Calculated properties

Calculations on As replacing Te (site 1 of 4) in Cd7Se3Te4 (R3m, rhombohedral) (sublattice concentration 1/12) with GGA-PBEsol (remark: doubtful) yield a net spin magnetization integrated over the cell of 0.323 μB and a largest single-site spin moment (m_max) of 0.057 μB.
Calculations on Ge2N4Si (I4_1/amd, tetragonal) with HSE06 hybrid DFT yield a computed maximum bandgap in the neighbourhood of the Fermi energy of 3.022 eV and a computed occupied-unoccupied gap of 3.022 eV.
With HSE06 hybrid DFT, we obtain for the (1 1 0) surface plane of scandium monotelluride (P4/nmm, tetragonal) (8.4-Å-thick slab) a computed bandgap of 0.00 eV.
With LMBJ, we obtain for Ir replacing Si in wurtzite carborundum (2.78% Ir substitution) (remark: doubtful) a net spin magnetization integrated over the cell of 1 μB and a largest single-site spin moment (m_max) of 0.418 μB.